Calculated properties

Task: estimate the r²SCAN+rVV10 result for the reaction Ti-O + NH3 → Ti-NH2 + H-O of one molecule with one Ti-O bond in amorphous TiO2 (at one 1.79 Å bond picked for a low product, with the attacked Ti bonded to 5 O, and the leaving O to 2 Ti at an angle of 138° to the bond, with the molecule beside it, before it reacts) (remark: a learned potential made the glass; other bonds change too).
Answer: q$_{Bader}$(attacked Ti) 2.29 e, atoms-in-molecules (AIM) net charge of the leaving oxygen -1.04 e, net Bader charge on the reacting molecule's N -1.24 e and Bader charge on the transferred H atom 0.48 e